Calculated properties

When an I atom (bonded to C, and to Zr of the surface) of intact adsorbed EtI on hydroxylated monoclinic ZrO2(-111) surface (4.5 bridging OH/nm²) (0.75 nm⁻² coverage) is calculated with HSE06 ΔSCF on r2SCAN+rVV10 geometries (remark: not checked against measurements), the core-level I 3d5/2 binding-energy shift (relative to I bonded to C in gaseous EtI) is -0.61 eV. When an I atom (bonded to Si, and to Al of the surface; one of 2 alike) of intact adsorbed SiH2I2 on uncovered (111) face of aluminum (0.91 nm⁻² coverage) is calculated with PBEsol ΔSCF on r2SCAN+rVV10 geometries (remark: not checked against measurements), the I 3d5/2 binding energy shift relative to I bonded to Si in gas-phase SiH2I2 (work function of the adsorbate-free surface added) is -3.05 eV.